Calculated properties

| Compound | Space group | System | Method | Remark | Result |
|---|---|---|---|---|---|
| Cr<sub>3</sub>Pt | Pm-3m | - | r2SCAN | - | min. optical phonon freq. at Γ (imag. as negative) 140.0 cm-1 |
| Ca<sub>2</sub>CuGe<sub>2</sub> | C2/m | +0.5% [100] uniaxial strain | r2SCAN | - | cell volume per atom 21.3 Å³/atom |
| InBNSb | P3m1 | - | r2SCAN | - | ρ<sub>calc</sub> 6.255 g/cm^3; average nearest-neighbor distance ⟨d<sub>NN</sub>⟩ 2.086 Å; lattice constant a 3.232 Å; c 15.34 Å; average B-site bond length (first coordination sphere) 1.805 Å |
| rhombohedral KNbO<sub>3</sub> | - | under biaxial strain of -3% in the (11-20) plane | DD-RSH-CAM | - | theoretical smallest direct gap 5.551 eV |
| Zr<sub>8</sub>In<sub>4</sub>Zn<sub>3</sub>Ga | I4/mmm | - | PET-OMat-S (machine-learned potential) | - | ΔH<sub>f</sub> -0.33 eV/atom |
| Fe5PdNi6 | Immm | - | WC | doubtful: it includes the strain energy of another functional's geometry | ΔH<sub>f</sub> -0.05 eV/atom |
| KTlBa<sub>2</sub>Br<sub>6</sub> | R3 | - | PBEsol | - | theoretical energy band gap 4.21 eV |
| BaLaSn2O6 | P4/mmm | - | r2SCAN | - | ΔH<sub>f</sub> -2.46 eV/atom |
| TaPd2Cu | P4/mmm | - | PET-OMat-S (machine-learned potential) | - | ΔH<sub>f</sub> -0.27 eV/atom |
| SeO2 | C2/c | - | rev-vdW-DF2 | doubtful: it relaxed to a cell whose proportions differ from the given one's by over 8% | hole effective mass m<sub>h</sub>* harmonically averaged over directions 1.714 m0 |
| Cs<sub>2</sub>RbKCd<sub>4</sub>P<sub>4</sub> | C2/m | under biaxial strain of +2% in the (010) plane | r2SCAN | - | hole effective mass m<sub>h</sub>* harmonically averaged over directions 0.120 m0; energy relative to the unstrained structure 4.310 meV per atom; half-trace of the in-plane stress tensor (compression negative) 1.210 GPa |
| Co<sub>3</sub>IrNi<sub>4</sub> | P4/mmm | - | PBEsol | - | cell volume per atom 11.0 Å³/atom |